According to rev-vdW-DF2, an ordered monolayer of the phosphonic acid C11H25O3P (R-PO(OH)2 → RPO3H* + ½ H2, R = undecyl) on adsorbate-free Al(111) surface (coverage 4.84 molecules nm⁻², 1 per surface cell) (remark: this kind of calculation missed its lab check; such tilts were far too large) has a tilt of the tails from the surface normal of 35 degrees.
At the rev-vdW-DF2 level, an ordered monolayer of the carboxylic acid C13H26O2 (R-COOH → RCOO* + H*, R = dodecyl, H* on a surface anion) on adsorbate-free GaN(10-10) (coverage 2.43 molecules nm⁻², 2 per surface cell) (remark: this kind of calculation missed its lab check; such changes were mostly too negative) shows a change in work function on coating (the step in the vacuum level, with no band bending) of -1.07 eV.
At the r2SCAN level, a Zn atom (bonded to 4 O; 3.19 Å from the defect) at an O vacancy holding one H (charge +1; as H on metal; the missing O was bonded to 2 In and 1 Ga; nearest metals In at 1.9 Å, In at 2.1 Å, Ga at 2.8 Å, Zn at 3.3 Å and Ga at 3.4 Å) in amorphous In-Ga-Zn-O (In:Ga:Zn = 1:3:2) (remark: such values missed their lab check; a learned potential made the glass) shows a quadrupole coupling C_Q of ⁶⁷Zn of 29.4 MHz and a field-gradient asymmetry η of 0.69.
At the PBEsol on r2SCAN geometries level, the Cu interstitial defect in hydrogenated amorphous silicon nitride with excess Si (SiN:H, 13 at.% H) (in charge state +1, mean value across supercells) (remark: not checked against measurements; the glass is a bond-switching model; a lower path may be missing) shows a barrier to migrate 10 Å from its lowest site of 1.37 eV.
According to r2SCAN+rVV10, a surface Si atom (bonded to O and 2 Si, and to Cl of the adsorbate; 1.5 Å below the adsorbate-free surface's top heavy atom) beside reacted GeCl4 (split into Cl3Ge (on Si) and Cl (on Si)) on OH/H-terminated Si(100)-(2×1) (one of each per dimer, all OH on the same side of the dimer row) (coverage = 0.85/nm2) (remark: the surface is metastable, as it has a lower form; includes a rearrangement of the slab; other products may be lower) has a bond length Si-O of 1.65 Å, a shortest bond length Si-Si of 2.32 Å, a longest bond length Si-Si of 2.35 Å and a bond length Si-Cl (to the adsorbate) of 2.08 Å.
According to r2SCAN + one-dimensional multiphonon theory with HSE06 coupling, the V_O–C_O complex in quartz (SiO2) (P3221, No. 154) (total magnetic moment 2 μB for q = 0 and 1 μB for q = -1) (remark: the spin is unsure; a lower electronic state was found; from an extrapolated curve; such values missed their lab check badly, and real capture can be far faster) has a direct multiphonon capture cross-section at 300 K (electron capture at charge 0) of 1.6e-21 cm².
At the r2SCAN ΔSCF on HSE06 geometries level, a Si atom (bonded to 3 O at 1.62 to 1.63 Å and 1 Si at 2.35 Å; 1.3 Å from the defect's centre; 5.1 Å into the amorphous SiO2 from the interface) at an O vacancy (charge 0; 4.4 Å into the amorphous SiO2 from the interface) in a stack of 4H-SiC(11-20)/SiO2 interface structure (remark: atoms' shifts narrowly missed their lab check; one small model of the interface; the frozen core made Si's shifts 12% too large in test molecules) shows a core-level Si 2p binding-energy shift (relative to the same atom without the defect) of -0.54 eV.
According to r2SCAN ΔSCF, amorphous In-Ga-Zn-O (In:Ga:Zn = 3:2:1) (defect-free, melt-quenched sample 7) (remark: such values missed their lab check; a learned potential made the glass) has a change in the mean binding-energy difference O 1s less In 3d (relative to crystalline In2O3) of 0.01 eV, a change in the mean binding-energy difference O 1s less Ga 2p (relative to crystalline β-Ga2O3) of -0.34 eV and a change in the mean binding-energy difference O 1s less Zn 2p (relative to crystalline ZnO) of -0.25 eV.
At the HSE06 level, the V_O–Nb_Hf complex in monoclinic HfO2 (charge -3, spin 1, on the O site with 3 Hf at a mean 2.08 Å, about C1 symmetry, nucleus: Hf with 6 O at 2.06 to 2.36 Å, 2.87 Å from the atom with the most spin) (remark: hardly checked against measurements for such a metal; the ground state is unsure; the isotropic part lacks core polarization) shows an isotropic ¹⁷⁷Hf hyperfine coupling a of -3.96 MHz and an axial ¹⁷⁷Hf hyperfine coupling b (A∥ = a + 2b) of 1.61 MHz.
At the RPBE level, interstitial F at the Σ9 (221)[1-10] symmetric tilt grain boundary in fluorite CoSi2 (0.79 solute atoms per nm²) (remark: not checked against measurements) shows a segregation energy from the same sort of site in bulk CoSi2 (negative if bound) (most stable site) of -0.46 eV.
At the r2SCAN level, an H atom (neighbours In at 1.74 Å (which has 5 O); nearest O at 2.46 and 2.51 Å) at an O vacancy holding one H (charge -1; as H on metal; the missing O was bonded to 1 In, 1 Ga and 1 Zn; nearest metals Zn at 1.7 Å, Ga at 1.7 Å, In at 2.3 Å, In at 2.8 Å and Zn at 3.2 Å) in amorphous In-Ga-Zn-O (In:Ga:Zn = 2:1:3) (remark: such values missed their lab check, which had only other elements; a learned potential made the glass; it may ionize in a larger cell; metals trap two of the electrons, and in HSE06 such forms are almost never as stable as charge +1) shows a quadrupole coupling C_Q of ²H of 0.062 MHz and a field-gradient asymmetry η of 0.07.
At the rev-vdW-DF2 level, MoO2Cl2 on F-terminated TiN(111), with a full F layer occupying the next N layer's sites (coverage 1.08 per nm², reacted: split into MoOFCl2 (with F from the surface, unbound) and O (on Ti), 1 Mo-O bond opened) (remark: not checked against measurements; an idealized termination; other products may be lower) shows a reactive adsorption energy from the gas (negative if exothermic) of -0.91 eV.